Calculated properties

Compound, Case, Theory, Remark, Isotropic component of the phosphorus-31 hyperfine tensor [MHz], Dipolar ³¹P hyperfine coupling T (A∥ = A_iso + 2T) [MHz]
gallium phosphide (GaP), "Tc replacing Ga, charge -1, spin 1/2, about C3v symmetry, nucleus: P with 4 Ga at 2.35 to 2.36 Å, 5.88 Å from the atom with the most spin, mean of 3 alike", HSE06, the isotropic part lacks core polarization, 49.7, 2.02